Simulation summary

Q: What does PBEsol give for a substitutional Sb impurity at the Te site (4-fold site) in monoclinic CsAlTe₂ [#5] (1 in 16)?
A: The lattice constant a is 13.67 Å, the lattice constant b is 7.830 Å, the lattice constant c is 6.625 Å, the mean distance from the doped site to its 2 nearest neighbours is 2.661 Å and the change in volume per atom is -3.039 %.

Task: estimate the PBEsol result for rhombohedral SrCr₄Se₈ [#166].
Answer: lattice constant a 7.053 Å and lattice constant c 21.92 Å

Q: What does PBEsol give for a substitutional Mg impurity at the In site in tetragonal HfPd₂In [#123] (under +1.6% of biaxial strain in the (001) plane (on the ordered crystal's own axes), 1 in 8)?
A: The lattice constant a is 3.401 Å, the lattice constant c is 6.201 Å, the mean distance from the doped site to its 14 nearest neighbours is 3.062 Å and the change in volume per atom is -0.099 %.

Task: estimate the r2SCAN result for a substitutional In impurity at the Cd site in orthorhombic ordered Cd₀.₂₅Hg₀.₇₅S₀.₂₅Te₀.₇₅ [#38] (1 in 4).
Answer: lattice constant a 4.551 Å, lattice constant b 9.082 Å, lattice constant c 12.85 Å, mean distance from the doped site to its 4 nearest neighbours 2.766 Å and change in volume per atom 0.942 %

Task: estimate the r2SCAN result for a substitutional Mg impurity at the Cu site in trigonal LaCuCdAs₂ [#156] (1 in 6).
Answer: lattice constant a 4.295 Å, lattice constant c 7.380 Å, mean distance from the doped site to its 3 nearest neighbours 2.685 Å and change in volume per atom 1.368 %

Task: estimate the r2SCAN result for a substitutional Mg impurity at the Ni site (site 1 of 2) in α-NiMoO₄ (1 in 4).
Answer: lattice constant a 9.591 Å, lattice constant b 8.785 Å, lattice constant c 7.628 Å, mean distance from the doped site to its 6 nearest neighbours 2.047 Å and change in volume per atom 0.772 %

Q: What does HSE06 give for a substitutional Mo impurity at the Y site in A-type Y₂O₃ (1 in 12)?
A: The lattice constant a is 3.620 Å, the lattice constant c is 5.861 Å, the mean distance from the doped site to its 7 nearest neighbours is 2.355 Å and the change in volume per atom is -0.946 %.

Q: What does rVV10 give for a substitutional Cl impurity at the O site in orthorhombic AgNCO [#63] (8.33% Cl)?
A: The lattice constant a is 3.680 Å, the lattice constant b is 11.09 Å, the lattice constant c is 6.134 Å, the mean distance from the doped site to its nearest neighbour is 2.650 Å and the change in volume per atom is 2.179 %.

Task: estimate the r2SCAN result for rhombohedral Al4C3 [R-3m].
Answer: lattice constant a 3.337 Å and lattice constant c 24.95 Å
Experimentally, Al4C3 (R-3m) has a = 3.33, c = 24.89 Å (X-ray diffraction).

Q: What does r2SCAN give for O substituting for N (site 1 of 3) in ScHf4N5 [C2/m] (1 in 15)?
A: The lattice constant a is 5.539 Å, the lattice constant b is 3.197 Å, the lattice constant c is 13.18 Å, the mean distance from the doped site to its 6 nearest neighbours is 2.348 Å and the change in volume per atom is 0.171 %.

Task: estimate the r2SCAN result for Ge substituting for Si in TiNb2Si2 [P4/mbm] (1 in 12).
Answer: lattice constant a 6.676 Å, lattice constant c 3.500 Å, mean distance from the doped site to its 9 nearest neighbours 2.637 Å and change in volume per atom 0.467 %

Q: What does PBEsol give for Ga substituting for Al (10-fold site) in LaFe4Al8 [C2/m] (1 in 16)?
A: The lattice constant a is 10.07 Å, the lattice constant b is 8.752 Å, the lattice constant c is 4.986 Å, the mean distance from the doped site to its 10 nearest neighbours is 2.668 Å and the change in volume per atom is -0.126 %.

Q: What does r2SCAN give for trigonal HfGe₂ [#153]?
A: The lattice constant a is 5.102 Å and the lattice constant c is 7.017 Å.

Q: What does r2SCAN give for orthorhombic Sr₂CaMoN₄ [#31]?
A: The lattice constant a is 7.678 Å, the lattice constant b is 6.890 Å and the lattice constant c is 5.569 Å.

Q: What does r2SCAN give for pyrite-type PdN2 [Pa-3]?
A: The lattice constant a is 5.020 Å.

Q: What does r2SCAN give for a substitutional Sr impurity at the Ba site in orthorhombic BaScAuSe₃ [#63] (1 in 6)?
A: The lattice constant a is 4.126 Å, the lattice constant b is 14.02 Å, the lattice constant c is 10.48 Å, the mean distance from the doped site to its 10 nearest neighbours is 3.384 Å and the change in volume per atom is -0.801 %.

Q: What does r2SCAN give for trigonal Hf₂NiCu₃Ga₂ [#156]?
A: The lattice constant a is 4.132 Å, the lattice constant c is 7.934 Å, the density is 10.56 g/cm³, the mean distance to the nearest neighbour is 2.518 Å and the shortest distance between two atoms is 2.451 Å.

Task: estimate the r2SCAN result for Ni substituting for Ag (site 1 of 2) in PtAu5Ag4 [P4/mmm] (1 in 16).
Answer: lattice constant a 2.870 Å, lattice constant c 20.59 Å, mean distance from the doped site to its 12 nearest neighbours 2.837 Å and change in volume per atom -0.986 %

Task: estimate the r2SCAN result for monoclinic Sc₄Rh₂CoNi [#12].
Answer: lattice constant a 7.798 Å, lattice constant b 4.489 Å, lattice constant c 7.788 Å, density 6.513 g/cm³, mean distance to the nearest neighbour 2.736 Å and mean distance from Ni to its 14 nearest neighbours 2.938 Å

Task: estimate the r2SCAN result for cubic CrFeSi [#216].
Answer: lattice constant a 5.311 Å

Q: What does r2SCAN give for tetragonal ScRu₂Ga₂ [#127]?
A: The lattice constant a is 7.074 Å, the lattice constant c is 3.023 Å, the density is 8.487 g/cm³, the mean distance to the nearest neighbour is 2.582 Å and the shortest distance between two atoms is 2.534 Å.

Task: estimate the r2SCAN result for tetragonal Pt₄NiAu [#123].
Answer: lattice constant a 2.773 Å, lattice constant c 11.65 Å, density 19.21 g/cm³, mean distance to the nearest neighbour 2.685 Å and shortest distance between two atoms 2.597 Å

Task: estimate the r2SCAN result for tetragonal Ni₁₂Sn₃Sb [#123].
Answer: lattice constant a 3.688 Å and lattice constant c 14.75 Å

Task: estimate the r2SCAN result for a substitutional Ag impurity at the Pd site (site 4 of 4) in tetragonal Fe₂Pd₉Bi [#123] (1 in 18).
Answer: lattice constant a 3.954 Å, lattice constant c 11.89 Å, mean distance from the doped site to its 12 nearest neighbours 2.858 Å and change in volume per atom 0.889 %